Computed values

HSE06 ΔSCF predicts that a Hf atom (bonded to 6 O at 2.00 to 2.32 Å; 0.0 Å from the defect's centre; 2.0 Å into the amorphous HfO2 from the interface) at a regular Hf atom (as a self-trapping site) (charge -2; 2.0 Å into the amorphous HfO2 from the interface) in a stack of a-HfO$_{2}$-coated a-SiO$_{2}$ (remark: atoms' shifts narrowly missed their lab check; one small model of the interface; includes a wider rearrangement of the stack; the frozen core made Hf's shifts 21% too large in test molecules) has a hafnium 4f binding energy minus its average over the interior of the amorphous HfO$_{2}$ lacking the defect of -2.06 eV.
PBEsol ΔSCF on r2SCAN geometries predicts that a defect pair of an oxygen interstitial and a silicon substitutional on hafnium in m-HfO$_{2}$ (charge -2, on the O site with 3 Hf at 2.04 to 2.14 Å, atom: Hf with 8 O at 2.04 to 2.34 Å, 1.9 Å from the defect) (remark: such values missed their lab check, which had only other elements; the frozen core may make Hf's shifts 10 to 20% too large) has a ΔBE(Hf 4f) vs. defect-free bulk of -0.50 eV.